Compound & Space group & Case & Theory & Remark & Surface energy [J m-2] \\
\hline
tetragonal Zr$_{3}$Ag$_{5}$ & P4/mmm, tetragonal & (110) slab, t$_{film}$ = 9.4 Å & DFT-r2SCAN & - & 1.3 \\
ScRhCoIn & F-43m & (110) surface, 4.4 Å film & SevenNet-0 (machine-learned potential) & - & 1.4 \\
tetragonal La$_{4}$Ag$_{2}$O & I4/mmm, tetragonal & (001) slab, t$_{film}$ = 15.1 Å & WC & doubtful: it includes the strain energy of another functional's geometry & 0.8 \\
monoclinic Ag$_{2}$Zn$_{3}$Ga$_{2}$ & C2/m, monoclinic & (001) slab, t$_{film}$ = 13.0 Å & r2SCAN+SOC & doubtful: it includes the strain energy of another functional's geometry & 0.7 \\
gamma-TeO2 & P212121 & (100) surface, 6.4 Å film & r2SCAN+D4 & - & 0.7 \\
tetragonal BaMg$_{2}$PtAu & I4mm, tetragonal & (100) slab, t$_{film}$ = 4.4 Å & DFT-PBEsol & - & 0.8 \\
orthorhombic MgNb$_{2}$S$_{4}$ & Pnnm, orthorhombic & (001) slab, t$_{film}$ = 6.7 Å & DFT-PBEsol & - & 1.7 \\
TiIrCuAl & F-43m & (110) surface, 10.7 Å film & DFT-r2SCAN & - & 1.9 \\
MgLaPd2Ge2 & P-3m1 & (10-10) surface, 11.2 Å film & r2SCAN+SOC & - & 1.4 \\
cubic MgRhCuSn & F-43m, cubic & (110) slab, t$_{film}$ = 4.4 Å & r2SCAN+SOC & doubtful: it includes the strain energy of another functional's geometry & 1.0 \\
IrRh2 & I41/amd & (001) surface, 5.7 Å film & PET-MAD-S 1.6 (machine-learned potential) & - & 2.9 \\
tetragonal Ti$_{2}$NbCN$_{2}$ & I4mm, tetragonal & (110) slab, t$_{film}$ = 4.3 Å & WC & doubtful: it includes the strain energy of another functional's geometry & 1.7 \\
orthorhombic Pd$_{4}$BiAs$_{3}$ & Imm2, orthorhombic & (010) slab, t$_{film}$ = 6.0 Å & r2SCAN+SOC & doubtful: it includes the strain energy of another functional's geometry & 1.1 \\
TaWN2 & Cmc21 & (110) surface, 12.2 Å film & DFT-PBEsol & - & 2.5 \\
orthorhombic Sn$_{3}$O$_{4}$ & Pbam, orthorhombic & (100) slab, t$_{film}$ = 14.6 Å & PET-OMAD-S (machine-learned potential) & - & 0.3 \\
TiNb3C2N2 & I4/mmm & (100) surface, 6.6 Å film & optB88-vdW & doubtful: it includes the strain energy of another functional's geometry & 1.7 \\